First-principles data

According to B3LYP-D4/C-PCM with 12 explicit outer waters, [Ni(C₄H₁₃N₃)(H₂O)₃]²⁺(aq) (octahedral, triplet, ligand bound by 3 amine N; ligand, in any protonation state: diethylenetriamine) has a mean bond length from Ni to the ligand's amine N of 2.109 Å, a mean bond length from Ni to water of 2.138 Å, a number of hydrogen bonds donated to the outer waters of 7 and a number of hydrogen bonds accepted from the outer waters of 2.